First-principles data

the Cl + Ar system (two neutral atoms in free space) (lowest electronic state found, classical scattering by the repulsive part of the potential, Cl striking Ar at rest, by laboratory energy) was studied in scalar-relativistic r²SCAN (remark: not checked against measurements), where its Sn at 189 eV equals 323 eV Å², its Sn at 566 eV equals 560 eV Å², its Sn at 1887 eV equals 809 eV Å² and its Sn at 5662 eV equals 1040 eV Å². rutile TiO2 with 2 Ti replaced by Y and 1 oxygen vacancy in a supercell of 8 formula units (lowest arrangement found, (110) film at 0% biaxial strain, space group Imm2, the ideal rutile cell's axes a ≤ b) was studied in PBEsol on r²SCAN+rVV10 geometries (remark: not checked against measurements; for one orientation of the dopants), where its average a-axis dynamical effective charge of oxygen equals -2.60 e, its mean Born charge of oxygen in the b direction equals -2.60 e and its mean oxygen Born dynamical charge along c equals -2.99 e. Within r²SCAN, Sn at the Mo/α-Al2O3 coincidence phase boundary, (110) plane of Mo against the Al-terminated (0001) plane of α-Al2O3 (substituting on the most open Mo site, one solute atom per 0.77 nm², matched at 11:4 surface cells, rotated by 7.1°, Al2O3 strained by 2.4% and -3.9%) (remark: not checked against measurements; an idealized interface, with no sites tried inside the Al2O3; the cell's two interfaces act on each other across the thin layer) is found to have an E_seg relative to a substitutional site in bulk Mo (negative if bound) of -1.09 eV. An ordered monolayer of the alcohol C4H10O (R-OH → RO* + ½ H2, R = butyl) on bare Cu(111) substrate (4.55 molecules per nm², 1 per cell) was studied in BEEF-vdW on rev-vdW-DF2 geometries (remark: not checked against measurements), where its average reaction energy per adsorbate (uncoated surface and gas as reference, negative = favourable) equals -0.15 eV and its work function of the surface without the monolayer equals 4.98 eV. Within transition-state theory on ωB97M-V//r²SCAN+rVV10, the reaction O-H* + Mo(NtBu)2(NMe2)2 → O-Mo(NtBu)2(NMe2)* + HNMe2 (Mo(NtBu)2(NMe2)2 = bis(tert-butylimido)bis(dimethylamido)molybdenum) at a full inhibitor layer of butylphosphonic acid (bound by BuPO3H2 + OH* → PC4H10O3* + H2O; 5.4 per nm²) on amorphous Al2O3 surface with an OH density of 7.2 nm⁻² (1.11 nm² cell, gas at 10 Pa) (remark: not checked against measurements; crowded by its periodic images; from a constrained structure, not a true saddle; one patch of a glass that a learned potential made; the reference layer relaxed to a lower form; the slab has a lower form; with estimated vibrations) is found to have a log10 of the surface reaction rate constant relative to the adsorbed state, k in s⁻¹, T = 250 °C of -159.4. Within PBE0-D3(BJ)//ωB97X-D3(BJ), gas-phase WOCl4(AsH3) fragmenting into WOCl3(AsH3) and atomic chlorine (remark: not checked against measurements) is found to have a 0 K bond dissociation energy of 2.57 eV. interstitial O in amorphous InGaZnO4 (cooled at 3 K/ps) (at a site where it rests at charge 0 as a peroxide ion, with O bonded to Ga at 1.98 Å, In at 2.13 Å, and O bonded to Zn at 2.01 Å, In at 2.23 Å) was studied in r²SCAN (remark: a learned potential made the glass; not checked against measurements, and a related check on crystals missed; one site in one model), where its trap level Et − Ev (2-/0) equals 0.71 eV. Within CCSD(T) with measured sublimation enthalpies, the reaction MoO2Br2(g) + 3/8 (CH3)2NNH2(g) → Mo(s) + 3/4 CO2(g) + 3/8 N2(g) + 2 HBr(g) + 1/2 H2O(g) is found to have a reaction enthalpy ΔH at T = 298 K of -0.07 eV. Within HSE06, an O vacancy in amorphous In-Zn oxide (In:Zn = 1:2) (156-atom sample no. 2, Fermi level at the conduction band minimum, against ½O2) (remark: a learned potential made the glass; not checked against measurements; corrected for the glass's own relaxation) is found to have a lowest defect formation energy over all sites, charge state +2 of 1.55 eV and a lowest defect formation energy over all sites, charge state 0 of 2.28 eV. Within HSE06 (relaxed in HSE06), substitutional F on the O site in amorphous Ga-Zn-O (Ga:Zn = 5:1) (at an O site originally bonded to Ga at 1.79 Å, Ga at 1.88 Å, Ga at 1.91 Å) (remark: a learned potential made the glass; not checked against measurements; one site in one model) is found to have a reaction energy ΔE for V_O (charge 0) + ½F2 → filled site (charge +1) with EF at the conduction band minimum (negative if favourable) of -2.10 eV. Nb7B6C3 [Cmmm] (r2SCAN structure, axes a < c < b) was studied in LAK + Boltzmann transport with a constant mean free path (remark: the same calculation in r2SCAN missed its lab check; so anisotropic that a polycrystal's value can lie far from the mean), where its Hall carrier concentration nH at 295 K (from the magnitude of the mean RH) equals 1.04 ×10²² cm⁻³ and its Hall mobility per nm of mean free path at 295 K equals 2.39 cm²/(V s). Within HSE06 on r²SCAN geometries, an O atom (bonded to 2 In and 1 Ga; 3.49 Å from the defect) at an O vacancy holding one H (charge +1; as H on metal; the missing O was bonded to 1 In and 2 Ga; nearest metals Ga at 1.9 Å, Ga at 2.0 Å, In at 2.3 Å, In at 3.3 Å and Ga at 3.5 Å) in amorphous In-Ga oxide (In:Ga = 1:2) (remark: such values missed their lab check; a learned potential made the glass) is found to have an oxygen-17 quadrupolar coupling C_Q of 5.90 MHz. Within ωB97M-V//PBE0-D3(BJ), the gas-phase reaction BCl2(NHtBu) → BCl2(NH2) + Me2C=CH2 (remark: not checked against measurements) is found to have a one-step activation enthalpy at 298 K of 294.7 kJ/mol, a GTS − G_reactants at 298 K and 1 bar, single step of 287 kJ/mol, a GTS − G_reactants at 500 K and 1 bar, single step of 282 kJ/mol and a GTS − G_reactants at 700 K and 1 bar, single step of 278 kJ/mol. the reaction Al(CH3)(Cp)* → Al(Cp)* + CH3* on Al-terminated γ-TiAl(110) was studied in optB88-vdW//rev-vdW-DF2 (remark: this method puts whole depositions too far uphill), where its reaction energy with each species adsorbed separately equals 0.02 eV. Within LC-ωPBE-D3(BJ)/SMD//B3LYP-D4 with no outer waters, the aqueous half-reaction [Co(OH)(H2O)5]²⁺ + H⁺ + e⁻ ⇌ [Co(H2O)6]²⁺ (remark: the same calculation in ωB97M-V/SMD missed its lab check; the method's mean absolute error on like measurements is 0.44 V) is found to have a standard reduction potential vs. SHE of 2.45 V. O substituting for N (O(N)) in hexagonal BN (at the measured lattice, charge 0, spin 1/2, about Cs symmetry, nucleus: N with 3 B at 1.43 to 1.46 Å, 3.88 Å from the atom with the most spin, mean of 2 alike) was studied in HSE06, where its isotropic ¹⁴N hfcc equals 0.40 MHz, its axial part b of the ¹⁴N hyperfine interaction (A∥ = a_iso + 2b) equals 0.12 MHz, its N↑ − N↓ in the atom's Voronoi cell equals 0.000 electrons and its PAW-sphere p spin population of the atom equals -0.001 electrons.